DFT results

r2SCAN+rVV10 gives Cl on Se's site in As2Se3 (C2/m) (on the 4i site with 3 As neighbours at a mean 2.62 Å) a closest chlorine–arsenic distance, charge state +1 of 2.72 angstrom, an off-centre displacement of the Cl atom at charge +1 of 0.25 angstrom, a closest chlorine–arsenic distance, charge state -1 of 2.35 angstrom and an off-centre displacement of the Cl atom at charge -1 of 0.49 angstrom.